r²SCAN+rVV10 gives Ba4 Mg1 O12 Te2 Zn1 (space group R-3m, #166) a cell volume per atom of 13.3 Å³ per atom.